r2SCAN+rVV10 gives Ba₂Ge₂Te₅ in Pna2₁, #33 an electron effective mass m_e* along the c direction of 0.26 m₀, a m_e* along b of 0.85 m₀ and a m_e* along a of 0.85 m₀.